When Al₂AsBInPSb₂ in Pmm2, #25 ((1,1) superlattice) is calculated with DFT (PBEsol), the electronic density of states near the Fermi level (within about 0.4 eV) is 0.067 states/eV per atom. We ran DFT (r2SCAN) on AsGa₃PSb in Imm2, #44 and found that its density ρ is 5.085 g cm⁻³, its average nearest-neighbor distance is 2.462 angstrom, its lattice parameter along the a axis is 4.068 angstrom, its b lattice parameter is 4.069 angstrom, its unit-cell parameter c is 17.23 angstrom and its mean interatomic distance between gallium and its 4 nearest neighbouring atoms is 2.492 angstrom. When FeW in Pm3̄m, #221 ((1,1) superlattice) is calculated with WC, the magnetic moment is 0.9 Bohr magnetons per atom. We ran MACE-MPA-0 (machine-learned potential) on CoPtSi₂ in Pmc2₁, #26 and found that its formation energy from the elements is -0.6 eV/atom. We ran PET-MAD-S 1.6+D3(BJ) (machine-learned potential) on bulk Janus 3R-MoSSe and found that its volume per atom is 19 Å³/atom. We ran DFT (PBE) on ordered ZrMo₀.₅W₀.₅N₂ in P6̄m2, #187 ((3,3) superlattice) and found that its electronic density of states near the Fermi level (within about 0.4 eV) is 0.418 states/eV per atom. When zinc-blende InSb in F-43m is calculated with AM05, the bulk modulus B_0 is 42 GPa. As measured, InSb (F-43m) has a bulk modulus of 46.9 GPa (298 K, from single-crystal elastic constants). When Ru2NiPtGeSi3 in Pm (2 + 2 superlattice) is calculated with DFT (PBE), the volume per atom is 14 Å³/atom.